First-principles data

According to DFT (PBEsol), HfZrSn (P4/nmm) has a formation energy of -0.46 eV per atom.